DFT results

According to PET-MAD-S 1.6 (machine-learned potential), the Ir_V defect in D022 VAl₃ (1 of 9 replaced) has a ΔE_sub of -0.1 eV.
According to DFT (LDA), P substituting for Bi (5-fold site) in BiAt (C2/m) (1 in 12) (remark: doubtful: it includes the strain energy of another functional's geometry) has a ΔE_sub of 1.2 eV.
According to r2SCAN+SOC, Au substituting for Ag (next to 3 Ga and 6 Sc) in ScAgGa (P31m) (1 in 9) (remark: doubtful: it includes the strain energy of another functional's geometry) has a ΔE_sub of -1.3 eV.
At the DFT-PBEsol level, Br substituting for I in Mo3S3I (R-3) (1 in 4) shows a ΔE_sub of -0.3 eV.
According to DFT-r2SCAN, the Sr_Ba defect in double perovskite Ba₂MgUO₆ (1 of 8 replaced) has a ΔE_sub of 0.3 eV.
At the PET-OMat-S (machine-learned potential) level, the Nb_Ti defect in TiVFeCo (F4̄3m) (1 of 8 replaced) shows a ΔE_sub of 0.9 eV.
According to DFT-PBEsol, Ni substituting for Cu (site 2 of 4) in Cu10Sn3 (P63/m) (1 in 20) (remark: doubtful) has a ΔE_sub of -0.1 eV.
At the r2SCAN+rVV10 level, the Pd_Ru defect (site 3 of 3) in Ca₂Ru₃CoB₄ (P4̄m2) (1 of 12 replaced) shows a ΔE_sub of -0.3 eV.